Simulation summary

| crystal | symmetry | system | experiment | theory | remark | result |
|---|---|---|---|---|---|---|
| Co4Cu5AgAl4 | P-1 | - | - | DFT-r2SCAN | - | density 7.559 g/cm³; mean distance to the nearest neighbour 2.436 Å; lattice constant a 4.603 Å; lattice constant b 5.597 Å; lattice constant c 7.434 Å; mean distance from Ag to its 12 nearest neighbours 2.674 Å |
| Ca2Pd9Sb4 | P-3m1 | substitutional yttrium on the calcium site (Y_{Ca}), dopant: Y, 25% | - | DFT-r2SCAN | - | density of states within about 0.4 eV of the Fermi level 0.470 states/eV per atom |
| Pd2Ni | C2/m | - | - | DFT-HSE06 | - | magnetic moment 0.59 μB/atom |
| Ba3Pd2Ge4 (1 1 0) | C2/m | 7.9 Å slab | - | DFT-r2SCAN | - | work function 3.04 eV |
| Ti4VN4 | I4/m | - | - | SevenNet-l3i5 (machine-learned potential) | - | bulk modulus 240 GPa |
| Ba2ZnAs2 | C2/c | substitutional gold on the zinc site (Au_{Zn}), substituted fraction x = 1/6 | - | DFT-r2SCAN | doubtful: the moment doesn't fit the electron count, so bands are partly filled on this k-mesh | net spin moment of the cell 0.515 μB; largest spin moment on one atom 0.031 μB |
| ilmenite-type ZnTiO3 (10-11) | R-3 | 12.5 Å slab | bulk ZnTiO3 (R-3): band gap 3.06 eV | HISS | - | theoretical band gap 5.43 eV |
| Sc4Rh2AuCu | R-3m | - | - | DFT-PBEsol | - | density of states within about 0.2 eV of the Fermi level 0.606 states/eV per atom; shear modulus (Hill average) 43.27 GPa; Young's modulus (Hill average) 116.8 GPa; elastic constant C11 190.2 GPa; elastic constant C12 101.6 GPa; elastic constant C13 94.87 GPa |
| Ca3Ag6SnSi5 | Fmm2 | - | - | DFT-HSE06 | - | volume 20.1 Å³/atom |
| Ga8Te3Se4S | Pm | neutral Te vacancy (site 1 of 3), 32-atom cell | - | r²SCAN+D3(BJ) | - | theoretical widest gap near the Fermi level 0.471 eV; theoretical gap between filled and empty levels 0.471 eV |
| Sc2S | P4/nmm | - | - | DFT-PBEsol | - | volume 20.0 Å³/atom |
| MnPdO4 | C2/m | freestanding sheet, thickness 1 layer | - | DFT-r2SCAN | not the ground state; doubtful | hole mass (harmonic mean over directions) 3.333 m_e |
| Ca2YGa6 (10-10) | P6/mmm | 12.7 Å slab | - | DFT-HSE06 | - | theoretical band gap 0.00 eV |
| GaAlNAs | Cm | - | - | DFT-HSE06 | - | density of states within about 0.4 eV of the Fermi level 0.037 states/eV per atom |
| ZrNi3Si2 | P6/mmm | - | - | DFT-PBEsol | - | density of states within about 0.4 eV of the Fermi level 0.829 states/eV per atom; spin polarisation near the Fermi level -2.41 %; largest spin moment on one atom 0.153 μB |
| PbZrO3 | Imma | substitutional gold on the lead site (Au_{Pb}), substituted fraction x = 1/8 | - | AM05 | doubtful: it includes the strain energy of another functional's geometry | substitution energy 4.41 eV |
| WSe3O12 | C2 | - | - | DFT-HSE06 | - | theoretical band gap 1.46 eV |
| Cu3PS4 | P-43m | - | - | DFT-r2SCAN | - | lattice constant a 5.159 Å |
| Ru2Rh3Pt4 | C2/m | - | - | DFT-r2SCAN | - | lattice constant a 11.54 Å; lattice constant b 3.841 Å; lattice constant c 6.142 Å; density 16.59 g/cm³; mean distance to the nearest neighbour 2.656 Å; β of the conventional cell 108.3 ° |
| ordered MnP0.5As0.5 | Pmn21 | neutral missing arsenic atom (V_{As}), 32 atoms per supercell, pure elements as reference | - | MACE-MPA-0 (machine-learned potential) | - | formation energy 2.19 eV |
| WCoPt2 (1 0 0) | I4/mmm | 3.8 Å slab | - | BEEF-vdW | doubtful: it includes the strain energy of another functional's geometry | surface energy 2.29 J/m2 |
| ordered NbWS2.5Te1.5 | P3m1 | substitutional tantalum on the niobium site (Ta_{Nb}) (site 2 of 2), substituted fraction x = 1/6 | - | HSE06+D3(BJ) | - | density of states within about 0.4 eV of the Fermi level 0.378 states/eV per atom |
| CdSe | - | (10-10) slab, roughly 11 Å in thickness, outermost Se sites occupied by Te | - | DFT (LDA) | - | ionization potential 5.23 eV |
| C40 TaSi2 | P6422 | substitutional rhenium on the tantalum site (Re_{Ta}), substituted fraction x = 1/18 | - | DFT (LDA) | doubtful: it includes the strain energy of another functional's geometry | substitution energy 0.75 eV |
| SrAuZn | Pnma | - | - | SOGGA | - | density of states within about 0.4 eV of the Fermi level 0.567 states/eV per atom |
| Pt2PdIn4 | - | (10-11) slab, around 7 Å in thickness, indices relative to the ordered structure's axes, outermost In exchanged for Al | - | DFT-r2SCAN | - | work function 4.45 eV |
| Pt2Ag | - | (11-20) slab, ~12 Å thick ({110} of the parent cubic lattice), outermost Ag replaced by Li | - | DFT-r2SCAN | - | work function 4.41 eV |
| VPd7 | I4/mmm | (100) surface, 7.7 Å film | - | DFT-r2SCAN | - | density of states within about 0.2 eV of the Fermi level 0.794 states/eV per atom |
| Y4RuNi3 (1 1 0) | P4/mmm | 11.8 Å slab | - | DFT-HSE06 | - | density of states within about 0.2 eV of the Fermi level 0.572 states/eV per atom |
| FeCoSi | Pnma | - | - | DFT-r2SCAN | - | magnetic moment 0.94 μB/atom |
| La2AlSi (1 0 0) | P21/m | 17.5 Å slab | - | DFT-HSE06 | - | work function 3.55 eV |
| Ba5SnS6 (0 1 0) | C2/m | 19.9 Å slab | - | DFT (LDA) | - | electron affinity 1.55 eV |